Calculated properties

Crystal & Case & Theory & Remark & Quadrupole coupling C_Q of ²H [MHz] & Field-gradient asymmetry η \\
\hline
low-density a-InGaZnO4 (ρ = 4.75 g/cm³) & H atom (of a hydroxyl; nearest O at 1.034 and 1.46 Å; its O has Ga at 1.81 Å (which has 4 O), Zn at 1.96 Å (4 O)) at interstitial H (charge +1; as a hydroxyl; nearest metals Ga at 2.2 Å, Zn at 2.3 Å, Zn at 2.4 Å, In at 3.1 Å and Ga at 3.1 Å) & HSE06 on r2SCAN geometries & such values missed their lab check, which had only other elements; a learned potential made the glass; includes a lasting rearrangement of the glass & 0.126 & 0.22 \\